Computed values

| Crystal | Space group | Case | Method | Result |
|---|---|---|---|---|
| PbZnSe2 | R3m | external pressure of 4.5 GPa | GGA-PBEsol | volumetric change -9.275 % |
| WMoSe4 | - | sheet, +2% biaxial strain in its plane | r²SCAN | strain-induced change in total energy 11.11 meV per atom; average in-plane stress (tensile positive) 2.780 N/m |